Calculated properties

| Compound | Space group | Case | Theory | Remark | Result |
|---|---|---|---|---|---|
| triclinic Al1 As1 O20 Si2 Y8 | P1 | - | HSE | - | computed direct band gap 5.72 eV; computed energy gap including spin-orbit interaction 5.68 eV |
| orthorhombic Ba1 La1 N1 O3 Si1 | Pnma | - | r²SCAN | - | formation energy per atom -2.86 eV per atom |
| orthorhombic BaSc$_{2}$Se$_{4}$ (barium scandium selenide) | Cmcm | - | GGA-PBEsol | - | formation energy per atom -1.83 eV per atom |
| triclinic Ni$_{17}$Ga$_{6}$O$_{26}$ (nickel gallium oxide) | P1 | - | r2SCAN+U | - | formation energy per atom -1.49 eV per atom |
| orthorhombic KSnF$_{3}$ (potassium tin fluoride) | P2$_{1}$2$_{1}$2$_{1}$ | - | HSE | - | computed band-gap energy 4.32 eV |
| Rb2NaLiSrCa3I12 | C2 | (001) surface | r2SCAN+rVV10 | - | ionization energy 7.21 eV |
| tetragonal BeZnSn$_{2}$As$_{4}$ (beryllium zinc tin arsenide) | I-4 | - | HSE | - | computed direct band gap 1.15 eV; computed energy gap including spin-orbit interaction 1.03 eV |
| orthorhombic Ag1 C1 K1 O3 | Ibca | - | HSE | - | computed band-gap energy 3.79 eV |
| MnTi3O7 | P-1 | - | r²SCAN | - | net magnetization 0.00 μB per atom |
| Mo2Tc2C3 | P63/mmc | (20-21) surface | GGA-PBEsol | - | vacuum work function 4.94 eV |
| monoclinic As1 Ge31 Mo1 Se24 Te7 | Cm | (110)-oriented surface | r2SCAN+rVV10 | - | surface energy 0.36 J/m^2 |
| Ni5IrTe4 | Pm | (001) surface, sites: 1 | RPA, on RPBE's structures | - | H adsorption energy (RPA) -0.39 eV |
| monoclinic ordered CaHf$_{0.5}$Ti$_{0.5}$O$_{3}$ | P2$_{1}$/c | - | DD-r2SCANH with spin-orbit coupling | - | computed band-gap energy 5.31 eV |
| K4PtO5 | C2 | - | r²SCAN | the crystal is unstable | energy required to liberate one O$_{2}$ molecule -0.55 eV per molecule |
| orthorhombic Ge1 Se2 | I2$_{1}$2$_{1}$2$_{1}$ | (010)-oriented surface | r2SCAN+rVV10 | - | surface energy 0.34 J/m^2 |
| Be2SiS2Cl4 | Ibam | (120) surface | r²SCAN | - | surface energy 0.03 J/m^2 |